Simulation summary

Formula, Space group, Theory, Result
Co5FeTi2, P4/mmm, r2SCAN, shear modulus 82 GPa; Young's modulus 213 GPa
Pb2HfO4, P42/mbc, r2SCAN, shear modulus 16 GPa; Young's modulus 44 GPa
Pt3SrO6, C2/m, HSE06, "theoretical smallest direct band-gap energy Eg,dir 1.84 eV"
MnTiSb, F-43m, r2SCAN, magnetic moment 0.59 μB per atom